Calculated properties

Compound  Case  Method  Remark  Result
parallel bilayer of boron phosphide on WS2 in AbA Ab stacking  site order bottom to top, uppercase = anion, coherently strained layers  LDA  not checked against measurements  energy relative to AbA Bc stacking 41.53 meV per unit cell; vdW gap d_vdW (atomic plane to atomic plane) 3.538 Å; electrostatic potential jump from the vacuum below to the vacuum above 64.0 mV
4H-CSi  N_i-H_i associate, 4H polytype, charge 0, Cs symmetry, atom: the defect's N, with 1 C and 2 Si as neighbours  r2SCAN  -  on-site force constant along the stiffest axis (all other atoms fixed) 59.1 eV/Å²; on-site force constant along the intermediate principal axis (all other atoms fixed) 42.2 eV/Å²; lowest eigenvalue of the single-atom Hessian (all other atoms frozen) 5.60 eV/Å²